compound  symmetry  case  method  layer thickness d (OD = 3, λ = 193 nm) [nm]  film refractive index at 193 nm  imaginary refractive index k of the film at 193 nm
Rh2Se3  Pbcn  gap: HSE06  r2SCAN, with independent particles  90  1.52  1.21
Ta2MnAl3  R-3m  gap: HSE06  r2SCAN, with independent particles  52  2.39  1.97
Sr2Bi3Nb3O14  P-1  gap: HSE06  r2SCAN with the gap of HSE06, with independent particles  95  2.50  1.08
Ca2Co4Ge3P  P4mm  gap: HSE06  r2SCAN+rVV10, with independent particles  65  1.87  1.64